Calculated properties

When the (011) surface of FO4PV in No. 2 (O-terminated, with F and PO beneath, from the bulk band edges) is calculated with HSE06 hybrid DFT, the IP is 8.81 eV. When the (110) surface of cobalt manganese oxide Co2Mn3O8 in No. 31 (O-terminated, with Mn (out of MnO), O (out of MnO2), MnO (out of MnO2), O (out of MnO), O and MnO beneath, from the bulk band edges) is calculated with HSE06 hybrid DFT, the IP is 7.04 eV. When the (11-1) surface of Ca5N6Si2 in No. 12 (terminated by Ca (out of CaN), with N (out of CaN) and Si beneath, from the bulk band edges) is calculated with r2SCAN meta-GGA, the IP is 2.93 eV. When the (11-3) surface of sodium neodymium osmium oxide NaNd2OsO6 in No. 14 (O-terminated, with 2 O beneath, from the bulk band edges) is calculated with r2SCAN meta-GGA (remark: 4f levels left out), the IP is 4.91 eV. When the (100) surface of CoSi3P3 in P21 (ending in P over 2 Si, from the bulk band edges) is calculated with HSE06 hybrid DFT, the IP is 5.83 eV. When the (10-1) surface of HfSe2S in P21/m (ending in S over 2 Se, from the bulk band edges) is calculated with r²SCAN+rVV10, the IP is 5.46 eV. We ran r2SCAN meta-GGA on the (110) surface of NiP4Si3 in No. 121 (Si2P2-terminated, with NiSiP2 beneath, from the bulk band edges) and found that its IP is 4.86 eV. When the (001) surface of beryllium cadmium tin phosphide BeCdSn2P4 in No. 82 (terminated by half a layer of P, with CdSn beneath, from the bulk band edges) is calculated with HSE06 hybrid DFT, the IP is 5.60 eV. We ran r2SCAN meta-GGA on the (01-1) surface of gadolinium copper oxide Gd3CuO6 in No. 2 (terminated by half a layer of CuO2, with GdO beneath, from the bulk band edges) and found that its IP is 6.08 eV. When the (111) surface of gadolinium titanium oxide Gd2Ti2O7 in No. 12 (O-terminated, with GdO beneath, from the bulk band edges) is calculated with r2SCAN meta-GGA, the IP is 6.42 eV. We ran HSE06 hybrid DFT on the (1-10) surface of C8H8NO9Pr in No. 2 (terminated by half a layer of H, with C, H, HO, 2 H, CO, C and CHO3 beneath, from the bulk band edges) (remark: 4f levels left out) and found that its IP is 6.08 eV. We ran r2SCAN meta-GGA on the (100) surface of ZnCr2Se4 in Fd-3m (ending in half a plane of Zn over 2 Se, from the bulk band edges) and found that its IP is 5.93 eV. We ran r2SCAN meta-GGA on the (20-1) surface of rubidium tungsten oxide Rb2WO4 in No. 12 (Rb-terminated, with O beneath, from the bulk band edges) and found that its IP is 5.00 eV. When the (110) surface of silver cadmium gallium selenide AgCd2GaSe4 in No. 121 (Se-terminated, with 2 Cd beneath, from the bulk band edges) is calculated with r²SCAN+rVV10, the IP is 5.83 eV. When the (100) surface of sillimanite (Al2O5Si) (terminated by 2 O, with AlSi beneath, from the bulk band edges) is calculated with HSE06 hybrid DFT, the IP is 10.08 eV. We ran r²SCAN+rVV10 on the (01-18) surface of As2SeTe2 in No. 166 (Te-terminated, with As beneath, from the bulk band edges) and found that its IP is 5.01 eV. We ran r2SCAN meta-GGA on the (101) surface of ordered ZnSn0.5Ge0.5P2 in No. 82 (P-terminated, with Zn, P and Ge beneath, from the bulk band edges) and found that its IP is 5.37 eV. We ran r²SCAN+rVV10 on the (201) surface of ordered SrSe0.25S0.75 in No. 12 (terminated by half a layer of Se, with Sr beneath, from the bulk band edges) and found that its IP is 5.26 eV. We ran HSE06 hybrid DFT on the (20-1) surface of strontium titanium oxide SrTi2O5 in No. 5 (terminated by half a layer of Sr, with O beneath, from the bulk band edges) and found that its IP is 5.83 eV. When the (20-1) surface of lithium oxide Li2O2 in No. 12 (Li-terminated, with O beneath, from the bulk band edges) is calculated with HSE06 hybrid DFT, the IP is 5.06 eV. When the (010) surface of double perovskite NbO6Sr2Y (O-terminated, with O and SrO beneath, from the bulk band edges) is calculated with r2SCAN meta-GGA, the IP is 6.38 eV. When the (10-14) surface of SrZn(CO3)2 in R-3 (ending in O over O and C, from the bulk band edges) is calculated with r2SCAN meta-GGA, the IP is 6.41 eV. We ran r²SCAN+U on the (100) surface of CuMnSbO6 in P42nm (ending in 3 O over CuMnSb, pattern: 2 of 2 that end so, from the bulk band edges) and found that its IP is 7.91 eV. When the (0001) surface of SrZr(BO3)2 in R-3 (ending in half a plane of Sr over BO3, from the bulk band edges) is calculated with r2SCAN meta-GGA, the IP is 5.00 eV. When the (110) surface of ordered MgSn0.5Ge0.5P2 in No. 82 (P-terminated, with MgSn beneath, from the bulk band edges) is calculated with HSE06 hybrid DFT, the IP is 5.76 eV. We ran HSE06 hybrid DFT on the (105) surface of strontium aluminum oxide Sr3Al2O6 in No. 139 (O-terminated, with O beneath, from the bulk band edges) and found that its IP is 5.40 eV. We ran r2SCAN meta-GGA on the (001) surface of monoclinic LaO4Ta in No. 14 (O-terminated, with La beneath, from the bulk band edges) and found that its IP is 5.80 eV. We ran HSE06 hybrid DFT on the (110) surface of AgAlSSe in No. 9 (Ag-terminated, with Se beneath, from the bulk band edges) and found that its IP is 6.35 eV. We ran HSE06 hybrid DFT on the (101) surface of Cu2MgGeSe4 in I-42m (ending in half a plane of Mg over Se, from the bulk band edges) and found that its IP is 5.79 eV. When the (10-1) surface of barium antimonide Ba2Sb3 in No. 14 (Sb-terminated, with 4 Sb beneath, from the bulk band edges) is calculated with HSE06 hybrid DFT, the IP is 3.81 eV. We ran r²SCAN+rVV10 on the (001) surface of silver copper tantalum telluride Ag2CuTaTe4 in No. 111 (terminated by half a layer of Cu, with 2 Te beneath, from the bulk band edges) and found that its IP is 4.58 eV. We ran r2SCAN meta-GGA on the (001) surface of yttrium rhodium oxide YRhO3 in No. 62 (terminated by 2 O, with O beneath, from the bulk band edges) and found that its IP is 4.85 eV.